{"formula": "ordered In₀.₂₅Al₀.₇₅As", "sg": "P-43m", "case": "Cr-on-Al substitution, alloy with an ordered atomic arrangement", "xc": "hybrid DFT (HSE06)", "shortest Cr–As separation, defect charge -2 [Å]": 2.53, "magnitude of the Cr displacement from its lattice site for defect charge -2 [Å]": 0.01}